{"formula": "clean W(110)", "case": "reaction Mo(C6H6)2 → C12H11Mo* + H* (by C-H scission) at a full inhibitor layer of (dimethylamino)trimethylsilane (bound by SiMe3(NMe2) → SiC5H14N* + ½ H2; 2.0 per nm²), lateral cell area 1.48 nm², under 10 Pa of gas", "xc": "transition-state theory on optB88-vdW//r²SCAN+rVV10", "remark": "not checked against measurements; the inhibitors move aside, over an unknown barrier; with estimated vibrations", "Arrhenius E_a of the reaction from the adsorbed state at 250 °C [eV]": 1.55, "log10 of the forward rate constant from the adsorbed state (s⁻¹) at 250 °C": -3.0}